DFT results

LC-ωPBE-D3(BJ)/SMD//B3LYP-D4 gives the aqueous cleavage of the Y-O bond of YCl2(H2O)-OY(OH)2(H2O) (a cluster model of Y2O3) by H3PO4 (3 further explicit waters, etchant at 1 mol/L, a path on which the metal first binds the new group) (remark: this method missed its lab check; includes the metal's uptake of water; the metal may hold too few waters; forms with a further bridge, which can be much lower, were left out) a ΔGRC relative to isolated reactants (T = 25 °C) of -136.9 kJ mol⁻¹, an activation free energy from the separated reactants to the first transition state (Y–O bond formation) at 25 °C of -129.3 kJ mol⁻¹, a Gibbs free energy at 25 °C of intermediate Int1 (after the metal binds a new ligand other than water, before bond cleavage) referenced to the infinitely separated reactants of -184.2 kJ mol⁻¹, a ΔG‡(TS2, H transfer) measured from the separated reactants at 25 °C of -145.1 kJ mol⁻¹, a G_rel of intermediate 2 after coordination of a new non-water ligand to the metal and before bond cleavage (25 °C, reference: separated reactants) of -145.4 kJ mol⁻¹ and a ΔG‡ for Y-O bond cleavage via TS3 measured from the separated reactants at 25 °C of -138.6 kJ mol⁻¹.

ωB97M-V/C-PCM//B3LYP-D4 gives the rupture of the Si–N bond of Si(OH)3-NHSiH3 (a molecular model of silicon nitride) by the OH⁻ anion together with the N(CH3)4⁺ cation in water (3 further explicit waters, etchant at 1 mol/L, its parts already together, associative path) (remark: this method missed its lab check) a ΔGRC relative to isolated reactants (T = 25 °C) of -33.2 kJ mol⁻¹, an activation free energy from the separated reactants to the first transition state (Si–O bond formation) at 25 °C of 26.6 kJ mol⁻¹, a Gibbs free energy at 25 °C of adduct intermediate Int1 referenced to the infinitely separated reactants of 1.2 kJ mol⁻¹, a ΔG‡(TS2, H transfer) measured from the separated reactants at 25 °C of 33.2 kJ mol⁻¹, a free energy of intermediate 2 (an adduct) with respect to the isolated reactants at 25 °C of 25.3 kJ mol⁻¹ and a ΔG(separated reactants → product complex) at 25 °C of -51.2 kJ mol⁻¹.

LC-ωPBE-D3(BJ)/SMD//B3LYP-D4 gives SiGe oxide etching by acid hydrolysis with H3O⁺(aq) (cluster SiF3-OGe(OH)3, Si-O bond broken) (3 further explicit waters, etchant at 1 mol/L, associative path) (remark: this method missed its lab check; probably too high, as the hydronium must stay beside the bond) a ΔGRC relative to isolated reactants (T = 25 °C) of 37.4 kJ mol⁻¹, an activation free energy from the separated reactants to the first transition state (Si–O bond formation) at 25 °C of 56.8 kJ mol⁻¹, a Gibbs free energy at 25 °C of adduct intermediate Int1 referenced to the infinitely separated reactants of 41.1 kJ mol⁻¹, a ΔG‡(TS2, H transfer) measured from the separated reactants at 25 °C of 53.3 kJ mol⁻¹, a free energy of intermediate 2 (an adduct) with respect to the isolated reactants at 25 °C of 53.5 kJ mol⁻¹ and a ΔG(separated reactants → adduct IM3) at 25 °C of 49.2 kJ mol⁻¹.

r2SCAN-D4/SMD//B3LYP-D4 predicts that Si nitride Si-N scission by H3PO4 (Si(NH2)3-NHSiH3 cluster, aqueous phase) (3 further explicit waters, etchant at 1 mol/L, associative path) (remark: this method missed its lab check) has a ΔGRC relative to isolated reactants (T = 25 °C) of -19.6 kJ mol⁻¹, an activation free energy from the separated reactants to the first transition state (Si–O bond formation) at 25 °C of 4.5 kJ mol⁻¹, a Gibbs free energy at 25 °C of adduct intermediate Int1 referenced to the infinitely separated reactants of -42.3 kJ mol⁻¹, a Gibbs free energy of TS2 (2 H transfers) relative to the separated reactants at 25 °C of -37.8 kJ mol⁻¹, a free energy of intermediate 2 (an adduct) with respect to the isolated reactants at 25 °C of -76.7 kJ mol⁻¹ and a G(TS3, 2 H transfers) − ΣG(isolated reactants) at 25 °C of -33.5 kJ mol⁻¹.

LC-ωPBE-D3(BJ)/SMD//B3LYP-D4 predicts that hydrolysis of the Si–N bond in the silicon nitride cluster model Si(NHSiH3)2(NH2)-NH2 by water in aqueous solution (3 further explicit waters, in pure water, associative path) (remark: this method missed its lab check) has a ΔGRC relative to isolated reactants (T = 25 °C) of 14.3 kJ mol⁻¹, an activation free energy from the separated reactants to the first transition state (Si–O bond formation) at 25 °C of 76.8 kJ mol⁻¹, a free energy of the adduct intermediate relative to the isolated reactants at 25 °C of -7.7 kJ mol⁻¹, a ΔG(isolated reactants → transition state 2) for cleavage of the Si–N bond at 25 °C of -1.4 kJ mol⁻¹ and a ΔG(separated reactants → product complex) at 25 °C of -37.9 kJ mol⁻¹.

LC-ωPBE-D3(BJ)/SMD//B3LYP-D4 predicts that the aqueous cleavage of the Si-O bond of Si(OSiH3)2(SiH3)-OSiH3 (a cluster model of silicon's native oxide) by acid hydrolysis with H3O⁺ (3 further explicit waters, etchant at 1 mol/L, associative path) (remark: this method missed its lab check; probably too high, as the hydronium must stay beside the bond) has a ΔGRC relative to isolated reactants (T = 25 °C) of 46.8 kJ mol⁻¹, a free energy of the adduct intermediate relative to the isolated reactants at 25 °C of 92.7 kJ mol⁻¹, a Gibbs free energy of TS2 (Si–O bond cleavage with H transfer) relative to the separated reactants at 25 °C of 96.0 kJ mol⁻¹ and a ΔG(separated reactants → product complex) at 25 °C of 55.8 kJ mol⁻¹.

ωB97M-V/C-PCM//B3LYP-D4 gives F⁻-induced rupture of the Si–Si bond in the model silicon cluster SiH2(SiH3)-SiH3 in water with NH4⁺ present (3 further explicit waters, etchant at 1 mol/L, its parts already together, associative path) (remark: this method missed its lab check) a ΔGRC relative to isolated reactants (T = 25 °C) of 37.5 kJ mol⁻¹, an activation free energy from the separated reactants to the first transition state (Si–F bond formation) at 25 °C of 64.6 kJ mol⁻¹, a Gibbs free energy at 25 °C of adduct intermediate Int1 referenced to the infinitely separated reactants of 57.0 kJ mol⁻¹, a relative Gibbs energy ΔG of INT2 (bond cleaved, incoming group bound to the central atom, 25 °C, separated reactants as zero) of 94.6 kJ mol⁻¹, a free energy of TS3 with respect to the isolated reactants at 25 °C for Si–O bond formation with 2 hydrogen transfers of 104.4 kJ mol⁻¹ and a ΔG(separated reactants → product complex) at 25 °C of -24.9 kJ mol⁻¹.

PBE0-D3(BJ)/SMD//B3LYP-D4 predicts that the reaction of the OH⁻ anion with SiHF2–GeH3 (model compound for SiGe) that cleaves the Si–Ge linkage in water (3 further explicit waters, etchant at 1 mol/L, associative path) (remark: this method missed its lab check) has a ΔGRC relative to isolated reactants (T = 25 °C) of 36.2 kJ mol⁻¹, a Gibbs free energy at 25 °C of adduct intermediate Int1 referenced to the infinitely separated reactants of -49.8 kJ mol⁻¹, a ΔG(isolated reactants → transition state 2) for cleavage of the Si–Ge bond at 25 °C of -20.5 kJ mol⁻¹, a relative Gibbs energy ΔG of INT2 (bond cleaved, incoming group bound to the central atom, 25 °C, separated reactants as zero) of -42.3 kJ mol⁻¹, a Gibbs free energy of TS3 (H transfer) relative to the separated reactants at 25 °C of -42.6 kJ mol⁻¹ and a ΔG(separated reactants → product complex) at 25 °C of -135.8 kJ mol⁻¹.

ωB97M-V/SMD//B3LYP-D4 gives Si–O bond cleavage in SiF3-OSiH3 (SiO2 cluster model) by HF with HCl in aqueous solution (3 further explicit waters, etchant at 1 mol/L, its parts already together, associative path) (remark: this method missed its lab check) a ΔGRC relative to isolated reactants (T = 25 °C) of 23.2 kJ mol⁻¹, a free energy of TS1 (Si–F formation with H transfer) relative to the isolated reactants at 25 °C of 35.3 kJ mol⁻¹, a Gibbs free energy at 25 °C of adduct intermediate Int1 referenced to the infinitely separated reactants of 21.3 kJ mol⁻¹, a free energy of intermediate 2 (an adduct) with respect to the isolated reactants at 25 °C of 32.3 kJ mol⁻¹, a ΔG(separated reactants → adduct IM3) at 25 °C of 13.5 kJ mol⁻¹ and a relative Gibbs free energy of transition state 4 at 25 °C (Si–O bond cleavage and H transfer, separated reactants = 0) of 39.9 kJ mol⁻¹.

LC-ωPBE-D3(BJ)/SMD//B3LYP-D4 predicts that the aqueous-phase reaction of HCl with Si(SiH3)2(OH)-SiH3 (Si cluster model) that breaks the Si-Si bond (3 further explicit waters, etchant at 1 mol/L, its parts already together, direct path with no adduct) (remark: this method missed its lab check) has a ΔGRC relative to isolated reactants (T = 25 °C) of 12.9 kJ mol⁻¹, a ΔG‡ relative to separated reactants (Si-Cl forming, Si-Si breaking, 2 H transfers, 25 °C) of 131.8 kJ mol⁻¹ and a ΔG(separated reactants → product complex) at 25 °C of -46.8 kJ mol⁻¹.

ωB97M-V/C-PCM//B3LYP-D4 predicts that Si-N bond breaking by HF(aq) in SiCN modeled as a Si(NH2)3-NHSi(CH3)3 cluster (3 further explicit waters, etchant at 1 mol/L, associative path) (remark: this method missed its lab check) has a ΔGRC relative to isolated reactants (T = 25 °C) of 9.3 kJ mol⁻¹, an activation free energy from the separated reactants to the first transition state (Si–F bond formation) at 25 °C of 21.6 kJ mol⁻¹, a Gibbs free energy at 25 °C of adduct intermediate Int1 referenced to the infinitely separated reactants of -36.3 kJ mol⁻¹, a free energy of intermediate 2 (an adduct) with respect to the isolated reactants at 25 °C of 10.8 kJ mol⁻¹, a Gibbs free energy of TS3 (H transfer) relative to the separated reactants at 25 °C of 15.6 kJ mol⁻¹ and a ΔG(separated reactants → adduct IM3) at 25 °C of -1.1 kJ mol⁻¹.

LC-ωPBE-D3(BJ)/SMD//B3LYP-D4 predicts that the aqueous cleavage of the Si-N bond of Si(NH2)(OH)2-N(SiH3)2 (a cluster model of silicon nitride) by water (3 further explicit waters, in pure water, associative path) (remark: this method missed its lab check) has a ΔGRC relative to isolated reactants (T = 25 °C) of 15.1 kJ mol⁻¹, a Gibbs energy change at 25 °C on going from the separated reactants to transition state 1 (Si-O formation accompanied by 2 H transfers) of 54.1 kJ mol⁻¹, a Gibbs free energy at 25 °C of adduct intermediate Int1 referenced to the infinitely separated reactants of 2.8 kJ mol⁻¹, a free energy of intermediate 2 (an adduct) with respect to the isolated reactants at 25 °C of 56.3 kJ mol⁻¹ and a ΔG(separated reactants → product complex) at 25 °C of -31.0 kJ mol⁻¹.